- SnSi11 (C2): r2SCAN+rVV10 calculated bandgap energy 0.65 eV
- PbCdTe2 (R-3m), +0.75% biaxial strain in the (0001) plane: r2SCAN+rVV10 calculated bandgap energy 0.00 eV
- SrSi2 (P6/mmm): r2SCAN calculated bandgap energy 0.00 eV [observed: SrSi2 (SrSi2 type, P4332): band gap 0.04 eV (thermal gap from carrier density at 180-300 K, Hall carrier density)]
- PbZrO3 (Pbam): HSE06@PBE calculated bandgap energy 3.84 eV
- PbS, free-standing 2D crystal: HSE06 calculated bandgap energy 2.20 eV
- CO2 (P6_222): B3LYP calculated bandgap energy 8.75 eV
- zinc-blende ZnS, +2% strain along the [111] axis, no transverse cell relaxation: HSE06@PBE calculated bandgap energy 3.25 eV [observed: unstrained ZnS (zincblende, F-43m): band gap 3.66 eV (300 K)]
- ordered Ge0.2Si0.8C (R3m), biaxially strained by -1.5% in the (0001) plane: r2SCAN calculated bandgap energy 1.79 eV
- YScF6 (P-3m1): PBE calculated bandgap energy 5.70 eV
- GeTiO4 (F-43m), -4.5% biaxial strain in (001), no Poisson relaxation: revPBE calculated bandgap energy 4.79 eV
- rhombohedral BaTiO3 (R3m): PBEsol calculated bandgap energy 2.25 eV [observed: BaTiO3 (P4mm): band gap 3.3 eV (n-type)]
- ordered Si0.5Ge0.5 (Cm): vdW-DF-C09 calculated bandgap energy 0.53 eV [observed: Si0.5Ge0.5 (alloy, amorphous): optical gap 1.45 eV (film, hydrogenated a-Si,Ge:H, about 50 at.% Ge, glow discharge, Tauc plot)]
- Ga3Al2As4Sb (R3m): HSE06 calculated bandgap energy 0.60 eV
- Cd2HgZnSe4 (Cm), +1% biaxial strain in the (001) plane: PBEsol calculated bandgap energy 0.00 eV
- ordered W0.5Mo0.5O3 (Cmm2): HSE06@PBE calculated bandgap energy 2.74 eV
- In3Al4P3As4 (R3m), 4.5 GPa: PBEsol calculated bandgap energy 0.70 eV